Task: estimate the r2SCAN result for OsTeSe (Pmn21) (on the lattice of FeTeSe).
Answer: theoretical Eg (direct) 1.346 eV